rutile TiO2 (P42/mnm), Ni on Ti's site, net spin 1 μB at charge +1 and 0 μB at charge 0 by HISS (remark: one charge is never the lowest (negative U); the spin is unsure; the same atoms are lower as another defect; a lower electronic state was found; depends on the cell's size; the host also self-traps holes; from an extrapolated curve; such barriers missed their lab check, and real ones can be far lower) -> classical h⁺ capture barrier (CCD curve crossing, q_initial = 0) 0.04 eV, Marcus activation energy for hole capture by the defect in charge state 0 0.03 eV
GaF₃(011̄2) surface at a six-coordinate site, ligand transfer F* + TiCl4 → Cl* + TiFCl3, which hands Cl to a top Ga atom (originally bonded to 6 F), 2.01 nm² supercell by r²SCAN+rVV10 (remark: not checked against measurements) -> reactant adsorption energy before reaction (negative means binding) -1.68 eV, reaction energy at infinite separation of both reactants and products -0.27 eV, energy of the adsorbed products relative to the separated reactants, before desorption -0.90 eV, desorption energy (E_des) of the gas-phase product 0.64 eV, energy change of reaction at infinite separation of reactants and products, using the lowest-energy form of the surface found -0.43 eV
SiH₃SiH₂ on Si-terminated C54 TiSi₂(111) with preadsorbed C₆H₆ (1.7 nm⁻²), supercell area of 1.82 nm² by rev-vdW-DF2 -> q_ads (Bader) -0.21 e, Δφ on adsorption 0.04 eV, upper end of the adsorbate's harmonic vibrational spectrum 2150 cm⁻¹
ScSi (Cmcm), vacancy-nitrogen pair (V_Sc–Nᵢ) by RPBE + defect scattering theory (remark: not checked against measurements; probably only metastable against splitting into two defects; another form has nearly the same energy) -> orientationally averaged specific residual resistivity (dilute limit) 61.9 μΩ cm per at.%
a-SiO₂ with 2.1 OSiMe3 nm⁻² and 2.1 OH nm⁻², one impact of a neutral 25 eV Ar atom, incident along the surface normal, aim point 0.1 Å from the topmost Si, trajectory 1.55 Å from one H (1.8 Å above the top) and 1.67 Å from another H (1.9 Å above the top), T = 0 K by PBEsol on r²SCAN geometries (remark: not checked against measurements; a longer run might end differently; one trajectory, not a mean; a learned potential made the glass) -> net energy change of the relaxed slab plus any departed species at rest, relative to the pristine slab and the free projectile 4.20 eV
BCl₃ on an a-Si₃N₄ slab with 4.3 F and 4.3 NH groups per nm², undissociated, 0.86 molecules/nm² by r²SCAN+rVV10 (remark: not checked against measurements; one small patch, and a learned potential made the glass; the surface is metastable, as it has a lower form) -> adsorption energy (negative if bound) -1.03 eV
the gas-phase dissociation Sn(OH)(Me-amd) → Sn(OH) + Me-amd, Me-amd: N,N'-dimethylacetamidinato by CCSD(T)//ωB97X-D3(BJ) (remark: not checked against measurements) -> bond strength (BDE, 0 K) 3.59 eV
Co(0001) (clean surface), ordered monolayer of the carboxylic acid C13H23F3O2 (R-COOH → RCOO* + ½ H2, R = 12,12,12-trifluorododecyl), 1-molecule cell, 3.17 molecules/nm² by rev-vdW-DF2 (remark: this kind of calculation missed its lab check; such tilts were far too large) -> angle between the chain axis and the surface normal 56 degrees
amorphous oxide of In and Zn in the atomic ratio 2:1, O atom (neighbours Zn at 1.90 Å (which has 4 O), In at 2.07 Å (4 O), In at 2.10 Å (6 O); 3.11 Å from the defect) at an O vacancy holding two H (charge 0; as two H on metals; the missing O was bonded to 3 In and 1 Zn; nearest metals In at 2.0 Å, In at 2.1 Å, In at 2.4 Å, Zn at 2.7 Å and In at 3.3 Å) by LAK ΔSCF on r²SCAN geometries (remark: not checked against measurements; a learned potential made the glass) -> O 1s BE shift vs. mean O BE of the defect-free film -0.29 eV
cleavage of CH₃CH* into CH₃C* + H* on a D0₂₃ ZrAl₃(110) slab terminated by Al by optB88-vdW//rev-vdW-DF2 (remark: the same calculation in rev-vdW-DF2 missed its lab check) -> transition-state energy relative to the adsorbed reactant 1.18 eV
reaction Co(tmeda)Cl2* → CoCl2* + tmeda* on Co/Si-terminated CoSi2(110), tmeda: tetramethylethylenediamine by r²SCAN+rVV10//rev-vdW-DF2 (remark: this method puts whole depositions too far uphill) -> reaction energy for separately adsorbed reactants and products -0.38 eV
amorphous Ga2O3, O atom (bonded to 3 Ga; 3.36 Å from the defect) at interstitial H (charge -1; as a hydroxyl; nearest metals Ga at 2.4 Å, Ga at 2.6 Å, Ga at 3.0 Å, Ga at 3.4 Å and Ga at 3.4 Å) by r2SCAN (remark: such values missed their lab check; a learned potential made the glass; metals trap two of the electrons; includes a lasting rearrangement of the glass) -> NQCC C_Q for ¹⁷O 5.00 MHz, asymmetry parameter η of the electric field gradient tensor 0.26
In-Ga-Zn oxide (amorphous, 10:1:1 metal atomic ratio), O atom (bonded to 2 In and 1 Ga; 3.11 Å from the defect) at an O vacancy holding one H (charge +1; as H on metal; the missing O was bonded to 3 In and 1 Ga; nearest metals Ga at 1.8 Å, In at 2.2 Å, In at 2.5 Å, In at 2.8 Å and In at 3.6 Å) by r2SCAN (remark: such values missed their lab check; a learned potential made the glass; the structure isn't a minimum in HSE06) -> NQCC C_Q for ¹⁷O 4.75 MHz, asymmetry parameter η of the electric field gradient tensor 0.05
SiF₂I₂* on NiSi(010) (Ni/Si termination, cell with b < a < c) by rev-vdW-DF2 -> shortest adsorbate-to-substrate I–Ni bond distance 2.71 Å, internal F-Si bond length of the adsorbate 1.59 Å, r_max(Si–I), adsorbate-internal bonds 2.50 Å
In-Ga-Zn oxide (amorphous, 2:1:2 metal atomic ratio), O atom (bonded to 2 In and 1 Ga at 1.81 to 2.18 Å), defect-free quenched configuration #5 by r2SCAN (remark: such values missed their lab check; a learned potential made the glass) -> NQCC C_Q for ¹⁷O 4.68 MHz, asymmetry parameter η of the electric field gradient tensor 0.69
AlN, vacancy-scandium pair (V_Al–Sc_Al), charge 0, spin 3/2, about Cs symmetry, nucleus: N with 2 Al at 1.83 Å and 1 Sc at 2.00 Å, 3.23 Å from the atom with the most spin by PBEsol on HSE06 geometries -> ¹⁴N Fermi contact hyperfine constant 7.96 MHz, dipolar hyperfine coupling T of ¹⁴N (A∥ = A_iso + 2T) 6.52 MHz, ¹⁴N nuclear quadrupole coupling constant 3.52 MHz, net spin within the atom's Voronoi cell 0.465 electrons